Si(100)-(2×1) with H-Si-Si-H surface dimers, reaction Si-H* + MoOCl4 → Si-MoOCl3* + HCl (ligand exchange on a hydrogen-ended surface), surface cell area 1.18 nm² by transition-state theory on r2SCAN+rVV10 (remark: not checked against measurements; a higher saddle may lie on the way; a more strongly bound state lies off this path; the path was followed in a higher electronic state) -> log10 of the rate constant of crossing the barrier in s⁻¹ (from the adsorbed state, 100 °C) -1.5, log10 of the rate constant of crossing the barrier in s⁻¹ (from the adsorbed state, 200 °C) 1.4, log10 of the rate constant of crossing the barrier in s⁻¹ (from the adsorbed state, 300 °C) 3.3, log10 of the rate constant of crossing the barrier in s⁻¹ (from the adsorbed state, 400 °C) 4.7
clean Si(001)-2×1, with its top layer of Ge, reaction Si (second layer) + Ge (top layer) → Si (top layer) + Ge (second layer) (direct exchange between the top two layers; the two bonded atoms swap places directly, with no adatom or vacancy to help), 2.36 nm² cell by transition-state theory on HSE06-D3(BJ)//r2SCAN+rVV10 (remark: not checked against measurements) -> log10 of the rate constant of crossing the barrier in s⁻¹ (400 °C) 0.2, log10 of the rate constant of crossing the barrier in s⁻¹ (600 °C) 3.3, log10 of the rate constant of crossing the barrier in s⁻¹ (800 °C) 5.2, log10 of the rate constant of crossing the barrier in s⁻¹ (1000 °C) 6.6
amorphous SiO2 with 4.1×10¹⁴ OH/cm², reaction O-H* + (O)2GaEt* → (O)3Ga* + C2H6 (later ligand exchange; following O-H* + GaEt3 → O-GaEt2* + C2H6 and then O-H* + O-GaEt2* → (O)2GaEt* + C2H6; the grafted Ga is bonded to two O of the surface), surface cell area 1.45 nm² by transition-state theory on r2SCAN+rVV10 (remark: this method missed its lab check on barriers; may be largely strain; one patch of a glass that a learned potential made) -> log10 of the rate constant of crossing the barrier in s⁻¹ (100 °C) -10.3, log10 of the rate constant of crossing the barrier in s⁻¹ (200 °C) -5.5, log10 of the rate constant of crossing the barrier in s⁻¹ (300 °C) -2.4, log10 of the rate constant of crossing the barrier in s⁻¹ (400 °C) -0.2